Computed values

ZrSi2O6 [C2/c] by r2SCAN meta-GGA => average volume per atom 12.8 Å³/atom
orthorhombic NbV₃C₂ (001) [#74] by r2SCAN meta-GGA => E_vac − EF 3.37 eV
trigonal barium manganese tantalate [#164] by r2SCAN meta-GGA => average volume per atom 14.0 Å³/atom
Ca9Y2O12 [P-3m1] by HSE06 hybrid DFT => magnetic moment 0.00 Bohr magnetons per atom
Ba2HfSnS6 [P21/c] by r2SCAN+rVV10 => ρ 5.21 g/cm3, energy relative to competing phases 15 meV/atom, atomization energy per atom 5.05 eV per atom
cubic Pb₄Os₄O₁₃ [#216] by r2SCAN meta-GGA => magnetic moment 0.00 Bohr magnetons per atom
monoclinic YMnFeO₄ [#12] by r2SCAN meta-GGA => compression modulus 139 GPa
orthorhombic CaHfTeO₆ [#33] by r2SCAN meta-GGA => average volume per atom 12.7 Å³/atom
SnS [Ama2] by r2SCAN+rVV10 => enthalpy of formation -0.50 eV per atom [experimental value: SnS (Pnma): formation enthalpy -105 kJ/mol]
Na2Sr7O8 [R-3m], (01-12) surface by r2SCAN+rVV10 (remark: from the mean of two faces 0.9 eV apart) => E_vac − E_CBM (semilocal DFT) -0.23 eV, ionisation energy I at the semilocal level 3.67 eV
cubic ScAgSi [#216] by r2SCAN meta-GGA => enthalpy of formation -0.39 eV per atom
triclinic MgMo₉Zn₇Al₁₈Ge (-221) [#1] by r2SCAN meta-GGA => E_surf 1.73 J m-2
orthorhombic aluminium [#71] by r2SCAN meta-GGA => weighted surface energy of the Wulff shape 0.82 J m-2, fractional area of the dominant set of symmetry-equivalent faces on the Wulff polyhedron 48 %, flatness of the equilibrium crystal habit 1.02, crystal elongation from the Wulff construction 1.25, Wulff shape sphericity Ψ 0.91, 5 nm particle formation energy 0.167 eV per atom [experimental value: Al (Fm-3m): mean surface energy 1.14 J/m² (in ultra high vacuum or helium)]
hexagonal CsSc₂PaS₄ [#187] by r2SCAN meta-GGA => enthalpy of formation -1.91 eV per atom
tetragonal KNa₂Ba₂H₅Br₂ [#139] by HSEsol => calculated bandgap energy 4.24 eV
tetragonal iron monoaluminide [#123] by r2SCAN meta-GGA => magnetic moment 0.00 Bohr magnetons per atom
tetragonal Mg₁₀AlSi₈AsP₂₀ [#82] by r2SCAN meta-GGA => compression modulus 76 GPa
orthorhombic BaNi₂P₄ (011), spin-unpolarized by r2SCAN meta-GGA => E_vac − EF 2.61 eV
monoclinic Ta₃Co₂Au₃ [#10] by r2SCAN meta-GGA => enthalpy of formation -0.04 eV per atom
tetragonal BaBeSi₂S₆ [#140] by r2SCAN+rVV10 => compression modulus 33 GPa
triclinic CdIn₁₀GeTe₁₃Se₅ [#1] by r2SCAN+rVV10 => ρ 5.56 g/cm3, energy relative to competing phases 41 meV/atom, atomization energy per atom 3.03 eV per atom
monoclinic AgNi₂O₄ [#10] by r2SCAN meta-GGA => average volume per atom 11.8 Å³/atom
trigonal Ti₃C₂As [#164] by r2SCAN meta-GGA => shear modulus 100 GPa, Young's modulus 257 GPa
tetragonal Ba₅Sn₃O (100) [#140] by r2SCAN+rVV10 => E_surf 0.52 J m-2